crystal, system, theory, remark, result
amorphous SiO2 with one OH group to six Si (modelled as Si36O75H6), "one HCl molecule, at one cell's bottleneck, in a ring of 7 Si and 7 O atoms, centred 2 Å from the nearest atom of the undisturbed glass, closest contact H to O 1.82 Å", r2SCAN+rVV10, the glass is a bond-switching model; a lower path may be missing, "hop length 4.6 Å; max. net displacement of a matrix atom in the diffusion jump 1.5 Å; diffusion barrier of that individual hop from its less stable site, with coarser settings 0.58 eV; saddle-point energy of that single hop relative to its lower-energy endpoint (lower-precision settings) 1.53 eV"
CO⁺ + Ir(CO)2(NO) + 2e⁻ fragmentation channel of gas-phase Ir(CO)3(NO) under electron impact, -, ωB97M-V//ωB97X-D3(BJ), not checked against measurements, thermochemical threshold at 0 K 15.45 eV
[RuF2(H2O)4]⁺(aq) = [RuF2(OH)(H2O)3](aq) + H⁺(aq), -, r2SCAN-D4/SMD//B3LYP-D4 with no outer waters and a literature proton hydration energy, the same calculation in ωB97M-V/SMD missed its lab check; the method's mean absolute error on like measurements is 4.0 log units, acid dissociation constant (pKa) at 25 °C 2.8
pristine TiN(100), "reaction Mo(NtBu)2(NMe2)2 → Mo(NtBu)2(NMe2)* + NMe2* (Mo(NtBu)2(NMe2)2 = bis(tert-butylimido)bis(dimethylamido)molybdenum) at a full inhibitor layer of pyridine (bound by pyridine → C5H4N* + ½ H2; 4.5 per nm²), 1.78 nm² supercell", rev-vdW-DF2//r2SCAN+rVV10, "not checked against measurements; a structure isn't fully relaxed; from a constrained structure, not a true saddle", "ΔE_TS (vs. separated reactants) 3.64 eV; reaction barrier from the adsorbed state 4.25 eV; increase in TS energy caused by the inhibitor, relative to the uninhibited surface, each at its best site 5.82 eV"